Calculated properties

paraelectric SbSI
functional: OFR2, Reuss's bound, as under hydrostatic pressure
bulk modulus: 16 GPa